Calculations on Cd2SnS4 [I-4] with HLE16 yield a mean electron mass of 0.41 electron masses.